Calculations on Al12As9SbP2 (Pm) with HSE06 yield a calculated widest gap near the Fermi level of 1.967 eV and a calculated gap between filled and empty levels of 1.967 eV.
Calculations on the ordered Ga0.5Al0.5As0.5Sb0.5 (11-20) surface (P3m1, trigonal) (10.6 Å film) with MACE-MPA-0 (machine-learned potential) yield a surface energy of 0.42 J/m2.
With SevenNet-0+D3(BJ) (machine-learned potential), we obtain for InAl2PAs2 (Cm, monoclinic) (remark: without LO-TO splitting) a highest zone-center phonon frequency of 400 cm-1.
When ZrO2 (phase not stated) is measured, the electron affinity is 2.07 eV. Calculations on the t-zirconium oxide (100) surface (3.6 Å film) with revPBE yield an electron affinity of 2.49 eV.
With PET-OMat-S (machine-learned potential), we obtain for BeZn4Se5 (I-4m2) a shear modulus (Hill average) of 30.28 GPa, a Young's modulus (Hill average) of 77.57 GPa, an elastic constant C11 of 105.1 GPa, an elastic constant C12 of 25.20 GPa, an elastic constant C13 of 46.21 GPa and an elastic constant C33 of 85.71 GPa.
With PBEsol, we obtain for the alpha-quartz germanium oxide (0001) surface (P3_221, trigonal) (15.2 Å film) a mean distance to the nearest neighbour of 1.747 Å, a distance between the film's outermost nuclei of 12.66 Å and a shortest distance between two atoms of 1.738 Å.
With SevenNet-0 (machine-learned potential), we obtain for a neutral O vacancy (next to 3 Mg and 3 Zn) in Mg2ZnO3 (P-3m1) (24-atom cell, from the pure elements) a formation energy of 5.73 eV.
Calculations on ordered NiGe0.5Si0.5 (Pmn2_1, orthorhombic) with PBE yield a density of states within about 0.2 eV of the Fermi level of 0.277 states/eV per atom, a shear modulus (Hill average) of 70.43 GPa and a Young's modulus (Hill average) of 182.4 GPa.